Ga4Al2PAs5 (space group P3m1) by GFN1-xTB (tight binding) => volume 23 Å³/atom